{"compound": "Li3CrO4", "space_group": "#31", "system": "u: 9.0, double counting: following, kelvin: 1200", "method": "PBEsol+DMFT at 1200 K with U = 9 eV, paramagnetic", "paramagnet's gap by DMFT [eV]": 0.0, "mass enhancement by DMFT": 1.9, "electronic heat capacity coefficient γ by DMFT, per formula unit [mJ/(mol K²)]": 71.9, "paramagnet's largest lasting local moment along one axis by DMFT [μB]": 1.0, "largest instantaneous local moment along one axis by DMFT [μB]": 1.78}